{"compound": "Ga8Mg3", "space_group": "C2/m", "method": "r²SCAN", "reflectance (450 nm) [%]": 82, "reflectance (550 nm) [%]": 82, "reflectance (633 nm) [%]": 82, "reflectance (650 nm) [%]": 82}
{"compound": "Zr2AlAs", "space_group": "Amm2", "method": "r²SCAN", "reflectance (450 nm) [%]": 43, "reflectance (550 nm) [%]": 47, "reflectance (633 nm) [%]": 47, "reflectance (650 nm) [%]": 48}